PET-OMAD-S (machine-learned potential) gives ordered Sn$_{0.25}$Si$_{0.25}$Ge$_{0.5}$ [Pm] (+2% [010] uniaxial strain) a lowest Γ-point phonon frequency excluding acoustic modes (imaginary reported as negative) of 36.65 cm⁻¹.

v2-sregTM predicts that TaSnSe2 [P-6m2] (-0.75% uniaxial strain along [1-100]) has a calculated electronic band gap of 0.00 eV.

rSCAN predicts that In3GaSb4 [Pm] (remark: doubtful: it includes the strain energy of another functional's geometry) has an E$_{form}$ of -0.21 eV atom⁻¹.

WC predicts that GaAsTe$_2$ [R$\bar{3}$m] has an E$_{form}$ of -0.09 eV atom⁻¹.

hybrid DFT (HSE06) predicts that Ru3Sn2Si [Cmmm] has a calculated electronic band gap of 0.00 eV.

PET-OMat-S (machine-learned potential) gives Sr$_2$Pd$_3$O$_5$ [Cmmm] (remark: without LO-TO splitting) a highest optical phonon frequency at Γ of 577 cm⁻¹.

hybrid DFT (HSE06) predicts that Li$_4$Mg$_3$ZnAs$_4$ [P$\bar{4}$3m] has a calculated electronic band gap of 1.90 eV.

DFT-PBEsol predicts that CaPbCdO2Cl2 [Cm] has a volume of 20.3 Å^3/atom.